Zn on Al's site near the interface of amorphous Al2O3 on amorphous InGa3Zn2O8, 0.7 Å into the amorphous Al2O3 from interface 1, at a site bonded to 6 O
functional: r2SCAN
remark: one site in one model; shallow levels aren't counted
lowest-formation-energy charge state across the whole amorphous InGa3Zn2O8 band gap: -1 e